* monoclinic Au7CdInGa2 (C2): BEEF-vdW (remark: doubtful: it relaxed to a cell whose proportions differ from the given one's by over 8%) electronic density of states near the Fermi level (within about 0.4 eV) 0.331 states/eV per atom
* rhombohedral Zr6BI12 (R-3), zirconium-site hafnium, 1 in 12: PBEsol (remark: doubtful: the average over energy may be far from the value at the Fermi level itself, and can even change the other way) electronic density of states near the Fermi level (within about 0.4 eV) 0.166 states/eV per atom
* orthorhombic TiNb6Ga (Amm2), titanium-site manganese, 1 in 4: PBEsol electronic density of states near the Fermi level (within about 0.4 eV) 1.004 states/eV per atom
* trigonal La3Bi2Te (P-3m1), neutral tellurium vacancy, 24-atom cell: r2SCAN+SOC electronic density of states near the Fermi level (within about 0.4 eV) 0.497 states/eV per atom
* SrMg4Ge3 (P4/mmm), neutral Ge vacancy (8-fold site), 32-atom cell: HSE06 electronic density of states near the Fermi level (within about 0.4 eV) 0.197 states/eV per atom
* monoclinic NbTi5C6 (P2/m): TM electronic density of states near the Fermi level (within about 0.4 eV) 0.213 states/eV per atom
* tetragonal Ca2Au4Ga3Sn (P-4m2): LDA electronic density of states near the Fermi level (within about 0.4 eV) 0.415 states/eV per atom
* hexagonal ZrNiAl (P-62m), zirconium-site hafnium, 1 in 9: LDA electronic density of states near the Fermi level (within about 0.4 eV) 0.567 states/eV per atom